Computed values

Compound	Symmetry	System	Functional	Remark	Result
AgHg₂BS₄(110)	Pmn2₁, orthorhombic	terminated by BS over S, from the bulk band edges	r2SCAN	-	electron affinity 4.98 eV
Pt7Zn12	Pbam	(100) surface, ending in half a plane of Zn over Zn, Zn, 3 Zn, 2 Pt, 3 Pt, 2 Pt, 3 Zn, Zn, Zn and 2 Zn	r2SCAN	-	surface energy 1.19 J/m2
La5MgRe3O16	P-1	(001) surface, ending in half a plane of La over O	r2SCAN	-	tensile surface stress averaged over directions -0.4 N/m
NiPtF₂	R3̄m, rhombohedral	-	r2SCAN+rVV10	-	net moment 0.62 μB/atom
Bi₄Ru₂O₁₁(001)	P1̄, triclinic	terminated by half a layer of O over O, from the bulk band edges	r2SCAN	-	ionization energy 5.68 eV
NdBi2O4I	P4/mmm	Pb on Bi's site	r2SCAN with HSE06 band edges	4f levels left out	transition level above valence band (0/-1) 0.38 eV; transition level below conduction band (0/-1) 1.67 eV
Ga₇AlAs₈	F4̄3m, cubic	H interstitial defect	HSE06	-	transition level above valence band (+1/-1) 0.87 eV; transition level below conduction band (+1/-1) 0.59 eV
neptunium phosphide (NpP)	Fm3̄m, cubic	(110)-oriented surface, terminated by NpP over NpP	r2SCAN	-	tensile surface stress averaged over directions -0.4 N/m
Mg₃Al₁₄O₂₄	Cm, monoclinic	Be-for-Al substitution, 2a site, fractional coordinates 0.67, 0, 0.67, growth limit where the defect forms most readily	r2SCAN with HSE06 band edges	further charges may be stable	formation energy with Fermi level at valence band top (charge 0) 1.55 eV; formation energy with Fermi level at valence band top (charge -1) 3.49 eV
EuCu	Pnma	-	r2SCAN	-	net moment 3.68 μB/atom
LuₓBi₁₋ₓVO₄ (x = 0.1)	I4₁/a, tetragonal	disordered solid solution	r2SCAN	-	mixing energy 2.0 meV/atom; interaction parameter 0.135 eV per shared site; density 7.06 g/cm³; volume above Vegard's law 0.0 %
Hg₃ZrS₂Cl₆(100)	P2₁/c, monoclinic	terminated by SCl over 3 Hg, from the bulk band edges	HSE06	-	ionization energy 7.75 eV
C₁₀H₁₀N₂S₆Zn	C2/c, monoclinic	-	r2SCAN+rVV10 with HSE06 band edges	-	n type limit below conduction band 0.70 eV
BaCuSn₂(010)	Cmcm, orthorhombic	terminated by Ba over Sn	r2SCAN	-	work function 1.77 eV
CaCoN₃(111̄)	C2/m, monoclinic	terminated by N over N and CaCoN	r2SCAN	-	moment within spheres of topmost atoms (Co) 1.10 μB
YₓSc₁₋ₓVO₄ (x = 0.75)	I4₁/a, tetragonal	disordered solid solution	HSE06	-	computed band gap 4.35 eV